First-principles data

formula	space group	method	ħω_p [eV]	v_F,rms [×10⁵ m/s]	interconnect figure of merit ρλ [×10⁻¹⁶ Ω m²]	minimum plasma frequency [eV]	maximum plasma energy ħω_p [eV]	resistivity–mean free path product along the best axis [×10⁻¹⁶ Ω m²]
nickel palladium antimonide (NiPd₂Sb₂)	Ibam	r2SCAN	4.47	5.76	15.5	4.05	5.12	12.4
Nd-Ni-Bi compound NdNi₂Bi₂	P4/nmm	r2SCAN	3.70	5.34	20.4	3.07	3.98	17.5
Co-Ni compound Co₃Ni	Cmmm	r2SCAN	7.18	5.05	6.66	6.95	7.54	5.53
La-Au-Al compound LaAu₂Al₂	I4/mmm	r2SCAN	5.14	6.75	13.5	4.14	5.58	11.5
Ag-Zn-Al compound AgZn₆Al₃	P-3m1	r2SCAN	8.22	12.3	9.46	7.45	8.57	8.88
Mg-Au-In compound MgAu₂In	Pmmn	r2SCAN	7.17	11.7	11.6	6.92	7.53	11.1
Sc-Hf-Co compound ScHfCo₁₀	Pmmm	r2SCAN	4.02	3.09	12.3	3.66	4.61	11.2
Hf-Ta-Ni compound Hf₃TaNi₂	Fmm2	r2SCAN	2.74	2.62	18.3	2.25	3.14	14.0